ZrHfO4 (Pc, monoclinic), F–Sc defect pair (F_O–Sc_Hf), polar orthorhombic phase, Hf and Zr in alternate (001) planes, charge -1, spin 1/2, on the O site with 2 Hf and 1 Zr at a mean 2.11 Å, about C1 symmetry, nucleus: Hf with 7 O at 2.06 to 2.32 Å, 3.26 Å from the atom with the most spin by r²SCAN on HSE06 geometries (remark: hardly checked against measurements for such a metal; the isotropic part lacks core polarization) => ¹⁷⁷Hf isotropic hyperfine parameter a_iso -15.8 MHz, dipolar ¹⁷⁷Hf hyperfine coupling constant T (A∥ = a_iso + 2T) 1.89 MHz